Simulation summary

| Crystal | Symmetry | System | Functional | Remark | log₁₀ c$_{eq}$ (dissolved P atoms per host atom, T = 100 °C) | log₁₀ c$_{eq}$ (dissolved P atoms per host atom, T = 400 °C) | log₁₀ c$_{eq}$ (dissolved P atoms per host atom, T = 800 °C) |
|---|---|---|---|---|---|---|---|
| TaSi$_{2}$ | P6$_{2}$22, hexagonal | P$_\text{i}$, P_P2 = 1 bar, solid solution only, compounds not considered | PBEsol on rescaled r2SCAN geometries | not checked against measurements | -43.9 | -26.7 | -18.7 |
| WC | P-6m2, hexagonal | P$_\text{i}$, P pushes one C aside and takes its lattice position, P2 atmosphere at 1 bar, barring compound formation | r²SCAN | not checked against measurements; the small cell strains the interstitial, raising its energy | -73.6 | -42.9 | -28.6 |
| IrO$_{2}$ | P4$_{2}$/mnm, tetragonal | P$_\text{i}$, PH$_{3}$/H$_{2}$ atmosphere at 1 bar per gas, in the absence of compound formation | r²SCAN | not checked against measurements | -22.2 | -12.3 | -7.5 |
| Ni$_{3}$Si | Pm-3m, cubic | P$_\text{i}$, P_P2 = 1 bar, solid solution only, compounds not considered | r²SCAN | not checked against measurements; the small cell strains the interstitial, raising its energy | -31.8 | -19.5 | -13.7 |